Computed values

orthorhombic Ba (elemental barium) [Cmcm] was studied in r2SCAN, where its avg. Bader charge (Ba) equals 0.00 e.

Within r2SCAN, tetragonal BiIn4Sn5 [P4/mmm] is found to have an avg. Bader charge (In) of 0.09 e, an avg. Bader charge (Sn) of -0.07 e and an avg. Bader charge (Bi) of -0.05 e.

Within r2SCAN, rhombohedral AuPd2PtSc4 [R-3m] is found to have an avg. Bader charge (Sc) of 1.64 e, an avg. Bader charge (Pd) of -1.40 e, an avg. Bader charge (Pt) of -2.04 e and an avg. Bader charge (Au) of -1.73 e.

Within r2SCAN, tetragonal Cl2MgO2Sr2 [I4/mmm] is found to have an avg. Bader charge (Sr) of 1.59 e, an avg. Bader charge (Mg) of 1.74 e, an avg. Bader charge (O) of -1.60 e and an avg. Bader charge (Cl) of -0.85 e.

Within r²SCAN+rVV10, orthorhombic C6H7BrO3 [P212121] is found to have an avg. Bader charge (C) of 0.29 e, an avg. Bader charge (H) of 0.24 e, an avg. Bader charge (O) of -1.12 e and an avg. Bader charge (Br) of -0.08 e.

tetragonal Nb2NiPd [P4/mmm] was studied in r2SCAN, where its avg. Bader charge (Nb) equals 0.83 e, its avg. Bader charge (Ni) equals -0.60 e and its avg. Bader charge (Pd) equals -1.07 e.

Within r²SCAN+U, α-Na2NpO4 is found to have an avg. Bader charge (Na) of 0.89 e, an avg. Bader charge (Np) of 2.79 e and an avg. Bader charge (O) of -1.14 e.

cubic Br6Fr2KSb [Fm-3m] was studied in r²SCAN+rVV10, where its avg. Bader charge (Fr) equals 0.89 e, its avg. Bader charge (K) equals 0.81 e, its avg. Bader charge (Sb) equals 1.47 e and its avg. Bader charge (Br) equals -0.68 e.

Within r²SCAN+rVV10, triclinic Cl6HRe [P-1] is found to have an avg. Bader charge (Re) of 1.98 e, an avg. Bader charge (H) of 0.42 e and an avg. Bader charge (Cl) of -0.40 e.

Within r²SCAN+rVV10, monoclinic Bi3IrS6 [P21/m] is found to have an avg. Bader charge (Bi) of 1.27 e, an avg. Bader charge (Ir) of 0.59 e and an avg. Bader charge (S) of -0.73 e.

Within r2SCAN, monoclinic Ca2Li3PaSe6 [C2/m] is found to have an avg. Bader charge (Li) of 0.91 e, an avg. Bader charge (Ca) of 1.49 e, an avg. Bader charge (Pa) of 2.19 e and an avg. Bader charge (Se) of -1.32 e.

Within r²SCAN+U, triclinic C6Li4O18V3 [P-1] is found to have an avg. Bader charge (Li) of 0.91 e, an avg. Bader charge (V) of 1.91 e, an avg. Bader charge (C) of 2.38 e and an avg. Bader charge (O) of -1.31 e.